Relaxed structures from a DFT study of AsH3 adsorbed on fluorinated wurtzite ZnO(10-10), with 11.9 F per nm²

They can include metastable forms and reference structures, such as a clean host or a free molecule. Learned potentials proposed many of the starting structures, and made any amorphous part.

A slab (AsF32H3O48Zn64), relaxed in r2SCAN+rVV10 with the first 72 atoms held:
148
Lattice="12.9027 0 0 0 10.3924 0 0 0 30" pbc="T T F"
F 0.228 5.084 5
F 6.679 5.086 5.002
F 0.231 10.291 5
F 6.679 10.28 5.001
F 3.348 4.795 5.56
F 9.8 4.792 5.567
F 3.35 9.99 5.565
F 9.803 9.985 5.575
Zn 5.143 0.086 6.165
Zn 11.598 0.092 6.163
Zn 5.142 5.278 6.165
Zn 11.596 5.282 6.166
Zn 1.609 5.006 6.352
Zn 8.059 5.004 6.354
Zn 1.609 10.204 6.354
Zn 8.057 10.197 6.355
O 4.894 1.881 6.752
O 11.345 1.885 6.753
O 4.891 7.072 6.755
O 11.343 7.074 6.755
F 1.657 1.815 6.924
F 8.106 1.809 6.923
F 1.655 7.01 6.924
F 8.105 7.008 6.924
Zn 6.365 2.623 7.646
Zn 12.816 2.628 7.646
O 0.067 4.546 7.565
O 6.515 4.541 7.564
Zn 6.362 7.818 7.645
Zn 12.815 7.821 7.645
O 0.065 9.74 7.562
O 6.511 9.736 7.564
Zn 3.394 2.386 7.68
Zn 9.843 2.387 7.68
Zn 3.392 7.582 7.68
Zn 9.842 7.583 7.68
F 2.96 4.326 7.984
F 9.396 4.321 7.989
F 2.952 9.521 7.987
F 9.393 9.515 7.994
Zn 0.012 5.168 9.414
Zn 6.463 5.165 9.413
Zn 0.011 10.362 9.412
Zn 6.462 10.361 9.413
O 0.015 1.943 9.505
O 6.466 1.941 9.506
O 0.015 7.141 9.506
O 6.466 7.138 9.506
O 3.229 1.921 9.574
O 9.68 1.92 9.573
O 3.228 7.118 9.574
O 9.68 7.115 9.574
Zn 3.212 5.186 9.766
Zn 9.664 5.185 9.766
Zn 3.213 10.382 9.767
Zn 9.664 10.382 9.767
Zn 1.595 2.583 10.441
Zn 4.875 2.57 10.447
Zn 8.046 2.583 10.441
Zn 11.327 2.569 10.447
Zn 1.595 7.781 10.441
Zn 4.876 7.765 10.447
Zn 8.047 7.78 10.441
Zn 11.326 7.766 10.447
O 1.552 4.545 10.519
O 4.884 4.542 10.481
O 8.002 4.544 10.52
O 11.336 4.541 10.481
O 1.551 9.742 10.519
O 4.884 9.737 10.481
O 8.002 9.741 10.52
O 11.336 9.738 10.481
O 1.553 1.971 12.312
O 4.895 1.96 12.348
O 7.997 1.953 12.317
Zn 4.915 5.173 12.346
Zn 11.344 5.173 12.349
O 4.892 7.149 12.341
O 8.004 7.149 12.31
O 1.55 7.171 12.309
O 11.346 7.15 12.344
Zn 4.9 10.38 12.343
Zn 11.36 10.38 12.341
Zn 1.567 0.008 12.375
O 11.34 1.961 12.35
Zn 1.565 5.208 12.362
Zn 8.027 5.182 12.382
Zn 8.017 10.381 12.378
Zn 3.22 2.613 13.049
Zn 3.22 7.815 13.034
Zn 9.657 2.575 13.083
Zn 9.666 7.79 13.057
O 9.689 4.516 13.218
O 3.23 4.553 13.189
O 3.232 9.749 13.213
O 9.695 9.73 13.192
O 6.464 4.524 13.326
O 0.011 4.559 13.324
O 6.449 9.745 13.33
O 0.008 9.773 13.349
Zn 0.017 2.589 13.421
Zn 0.015 7.804 13.409
Zn 6.467 7.773 13.42
Zn 6.472 2.557 13.455
F 2.984 1.758 14.837
F 9.425 6.906 14.831
F 2.958 6.997 14.829
F 9.379 1.721 14.872
Zn 9.846 4.935 15.123
Zn 3.377 5.051 15.066
Zn 3.405 10.194 15.11
Zn 9.854 10.185 15.087
Zn 6.356 0.038 15.191
Zn 12.799 0.064 15.21
Zn 6.38 5.178 15.188
Zn 12.842 5.292 15.152
O 6.506 7.103 15.25
O 0.079 1.983 15.276
O 6.482 1.955 15.324
O 0.087 7.205 15.263
F 8.107 9.485 15.707
F 1.667 4.443 15.861
F 8.116 4.367 15.859
F 1.665 9.668 15.904
O 4.836 4.561 16.05
O 11.376 4.601 16.078
O 4.883 9.656 16.058
O 11.319 9.7 16.082
Zn 8.07 7.548 16.413
Zn 1.643 2.445 16.453
Zn 1.615 7.667 16.483
Zn 8.027 2.331 16.627
Zn 5.1 2.771 16.63
Zn 5.139 7.846 16.609
Zn 11.588 7.89 16.636
Zn 11.671 2.813 16.662
F 3.357 2.205 17.277
F 9.889 2.447 17.28
F 3.348 7.417 17.268
F 9.793 7.435 17.267
F 0.293 2.586 17.833
F 6.589 2.931 17.85
F 0.22 7.752 17.823
F 6.702 7.756 17.785
As 8.005 0.424 18.448
H 8.921 9.636 18.618
H 6.747 10.16 18.938
H 8.361 1.14 19.716

A slab (AsF32H3O48Zn64), relaxed in r2SCAN+rVV10 with the first 72 atoms held:
148
Lattice="12.9027 0 0 0 10.3924 0 0 0 30" pbc="T T F"
F 0.228 5.084 5
F 6.679 5.086 5.002
F 0.231 10.291 5
F 6.679 10.28 5.001
F 3.348 4.795 5.56
F 9.8 4.792 5.567
F 3.35 9.99 5.565
F 9.803 9.985 5.575
Zn 5.143 0.086 6.165
Zn 11.598 0.092 6.163
Zn 5.142 5.278 6.165
Zn 11.596 5.282 6.166
Zn 1.609 5.006 6.352
Zn 8.059 5.004 6.354
Zn 1.609 10.204 6.354
Zn 8.057 10.197 6.355
O 4.894 1.881 6.752
O 11.345 1.885 6.753
O 4.891 7.072 6.755
O 11.343 7.074 6.755
F 1.657 1.815 6.924
F 8.106 1.809 6.923
F 1.655 7.01 6.924
F 8.105 7.008 6.924
Zn 6.365 2.623 7.646
Zn 12.816 2.628 7.646
O 0.067 4.546 7.565
O 6.515 4.541 7.564
Zn 6.362 7.818 7.645
Zn 12.815 7.821 7.645
O 0.065 9.74 7.562
O 6.511 9.736 7.564
Zn 3.394 2.386 7.68
Zn 9.843 2.387 7.68
Zn 3.392 7.582 7.68
Zn 9.842 7.583 7.68
F 2.96 4.326 7.984
F 9.396 4.321 7.989
F 2.952 9.521 7.987
F 9.393 9.515 7.994
Zn 0.012 5.168 9.414
Zn 6.463 5.165 9.413
Zn 0.011 10.362 9.412
Zn 6.462 10.361 9.413
O 0.015 1.943 9.505
O 6.466 1.941 9.506
O 0.015 7.141 9.506
O 6.466 7.138 9.506
O 3.229 1.921 9.574
O 9.68 1.92 9.573
O 3.228 7.118 9.574
O 9.68 7.115 9.574
Zn 3.212 5.186 9.766
Zn 9.664 5.185 9.766
Zn 3.213 10.382 9.767
Zn 9.664 10.382 9.767
Zn 1.595 2.583 10.441
Zn 4.875 2.57 10.447
Zn 8.046 2.583 10.441
Zn 11.327 2.569 10.447
Zn 1.595 7.781 10.441
Zn 4.876 7.765 10.447
Zn 8.047 7.78 10.441
Zn 11.326 7.766 10.447
O 1.552 4.545 10.519
O 4.884 4.542 10.481
O 8.002 4.544 10.52
O 11.336 4.541 10.481
O 1.551 9.742 10.519
O 4.884 9.737 10.481
O 8.002 9.741 10.52
O 11.336 9.738 10.481
O 1.553 1.97 12.312
O 4.896 1.96 12.348
O 7.997 1.953 12.317
Zn 4.915 5.173 12.346
Zn 11.344 5.173 12.349
O 4.893 7.149 12.34
O 8.004 7.149 12.31
O 1.55 7.17 12.309
O 11.346 7.15 12.345
Zn 4.9 10.38 12.343
Zn 11.36 10.38 12.341
Zn 1.568 0.008 12.376
O 11.34 1.961 12.35
Zn 1.565 5.208 12.362
Zn 8.027 5.182 12.382
Zn 8.017 10.381 12.378
Zn 3.22 2.613 13.049
Zn 3.221 7.815 13.034
Zn 9.657 2.575 13.084
Zn 9.666 7.79 13.056
O 9.69 4.516 13.218
O 3.23 4.553 13.189
O 3.232 9.749 13.213
O 9.695 9.73 13.191
O 6.464 4.524 13.325
O 0.011 4.558 13.324
O 6.449 9.745 13.33
O 0.009 9.773 13.348
Zn 0.017 2.588 13.421
Zn 0.015 7.804 13.409
Zn 6.467 7.774 13.419
Zn 6.472 2.557 13.455
F 2.983 1.758 14.837
F 9.424 6.907 14.83
F 2.96 6.997 14.83
F 9.38 1.721 14.872
Zn 9.847 4.936 15.123
Zn 3.377 5.051 15.066
Zn 3.406 10.194 15.11
Zn 9.854 10.185 15.086
Zn 6.357 0.039 15.191
Zn 12.799 0.063 15.21
Zn 6.38 5.178 15.187
Zn 12.843 5.291 15.152
O 6.505 7.104 15.249
O 0.078 1.982 15.276
O 6.483 1.955 15.324
O 0.088 7.204 15.262
F 8.107 9.485 15.708
F 1.667 4.442 15.861
F 8.117 4.368 15.859
F 1.665 9.668 15.904
O 4.836 4.561 16.049
O 11.376 4.602 16.079
O 4.884 9.657 16.06
O 11.319 9.697 16.08
Zn 8.07 7.548 16.412
Zn 1.642 2.444 16.453
Zn 1.615 7.667 16.482
Zn 8.027 2.333 16.627
Zn 5.1 2.772 16.63
Zn 5.139 7.846 16.608
Zn 11.588 7.888 16.635
Zn 11.671 2.813 16.663
F 3.357 2.204 17.277
F 9.888 2.448 17.28
F 3.348 7.418 17.268
F 9.793 7.431 17.267
F 0.292 2.586 17.833
F 6.588 2.933 17.85
F 0.219 7.75 17.822
F 6.703 7.755 17.784
As 8.005 0.424 18.446
H 8.929 9.641 18.614
H 6.752 10.152 18.936
H 8.361 1.141 19.714

A slab (AsF32H3O48Zn64), relaxed in r2SCAN+rVV10 with the first 72 atoms held:
148
Lattice="12.9027 0 0 0 10.3924 0 0 0 30" pbc="T T F"
F 0.228 5.084 5
F 6.679 5.086 5.002
F 0.231 10.291 5
F 6.679 10.28 5.001
F 3.348 4.795 5.56
F 9.8 4.792 5.567
F 3.35 9.99 5.565
F 9.803 9.985 5.575
Zn 5.143 0.086 6.165
Zn 11.598 0.092 6.163
Zn 5.142 5.278 6.165
Zn 11.596 5.282 6.166
Zn 1.609 5.006 6.352
Zn 8.059 5.004 6.354
Zn 1.609 10.204 6.354
Zn 8.057 10.197 6.355
O 4.894 1.881 6.752
O 11.345 1.885 6.753
O 4.891 7.072 6.755
O 11.343 7.074 6.755
F 1.657 1.815 6.924
F 8.106 1.809 6.923
F 1.655 7.01 6.924
F 8.105 7.008 6.924
Zn 6.365 2.623 7.646
Zn 12.816 2.628 7.646
O 0.067 4.546 7.565
O 6.515 4.541 7.564
Zn 6.362 7.818 7.645
Zn 12.815 7.821 7.645
O 0.065 9.74 7.562
O 6.511 9.736 7.564
Zn 3.394 2.386 7.68
Zn 9.843 2.387 7.68
Zn 3.392 7.582 7.68
Zn 9.842 7.583 7.68
F 2.96 4.326 7.984
F 9.396 4.321 7.989
F 2.952 9.521 7.987
F 9.393 9.515 7.994
Zn 0.012 5.168 9.414
Zn 6.463 5.165 9.413
Zn 0.011 10.362 9.412
Zn 6.462 10.361 9.413
O 0.015 1.943 9.505
O 6.466 1.941 9.506
O 0.015 7.141 9.506
O 6.466 7.138 9.506
O 3.229 1.921 9.574
O 9.68 1.92 9.573
O 3.228 7.118 9.574
O 9.68 7.115 9.574
Zn 3.212 5.186 9.766
Zn 9.664 5.185 9.766
Zn 3.213 10.382 9.767
Zn 9.664 10.382 9.767
Zn 1.595 2.583 10.441
Zn 4.875 2.57 10.447
Zn 8.046 2.583 10.441
Zn 11.327 2.569 10.447
Zn 1.595 7.781 10.441
Zn 4.876 7.765 10.447
Zn 8.047 7.78 10.441
Zn 11.326 7.766 10.447
O 1.552 4.545 10.519
O 4.884 4.542 10.481
O 8.002 4.544 10.52
O 11.336 4.541 10.481
O 1.551 9.742 10.519
O 4.884 9.737 10.481
O 8.002 9.741 10.52
O 11.336 9.738 10.481
O 1.55 1.974 12.309
O 4.893 1.952 12.34
O 8.004 1.952 12.31
O 11.346 1.954 12.345
Zn 4.901 5.184 12.343
Zn 11.36 5.184 12.341
O 7.997 7.149 12.317
O 1.553 7.167 12.312
O 4.896 7.157 12.348
Zn 4.916 10.369 12.345
Zn 11.345 10.369 12.35
Zn 1.565 0.012 12.362
Zn 1.569 5.205 12.375
Zn 8.017 5.185 12.378
O 11.34 7.158 12.35
Zn 8.028 10.378 12.382
Zn 3.221 2.619 13.034
Zn 3.22 7.809 13.049
Zn 9.666 2.595 13.056
Zn 9.658 7.771 13.084
O 9.696 4.534 13.191
O 3.232 4.553 13.213
O 3.23 9.749 13.189
O 9.69 9.713 13.219
O 6.449 4.549 13.33
O 0.009 4.577 13.348
O 6.464 9.721 13.326
O 0.012 9.755 13.324
Zn 0.016 2.608 13.409
Zn 6.468 2.578 13.419
Zn 0.017 7.785 13.421
Zn 6.473 7.753 13.456
F 9.424 1.711 14.83
F 2.961 1.801 14.83
F 2.983 6.954 14.837
F 9.381 6.917 14.873
Zn 3.407 4.998 15.11
Zn 9.855 4.989 15.086
Zn 9.847 10.133 15.123
Zn 3.378 10.247 15.066
Zn 12.844 0.096 15.152
O 6.506 1.908 15.249
Zn 6.358 5.235 15.191
Zn 12.8 5.26 15.21
Zn 6.381 10.375 15.187
O 0.089 2.009 15.262
O 0.079 7.179 15.276
O 6.484 7.152 15.324
F 8.108 4.289 15.707
F 1.665 4.473 15.905
F 1.668 9.639 15.861
F 8.117 9.565 15.859
O 4.837 9.758 16.049
O 4.885 4.461 16.06
O 11.32 4.501 16.08
O 11.377 9.8 16.078
Zn 8.071 2.353 16.412
Zn 1.616 2.472 16.482
Zn 1.643 7.641 16.453
Zn 5.141 2.651 16.609
Zn 11.589 2.692 16.636
Zn 8.028 7.528 16.628
Zn 5.101 7.968 16.631
Zn 11.672 8.011 16.662
F 3.349 2.223 17.268
F 9.794 2.235 17.266
F 3.358 7.401 17.277
F 9.889 7.648 17.28
F 0.22 2.555 17.822
F 6.704 2.558 17.785
F 0.293 7.784 17.833
F 6.589 8.127 17.851
As 8.013 5.624 18.442
H 8.94 4.452 18.607
H 6.763 4.958 18.936
H 8.371 6.341 19.711
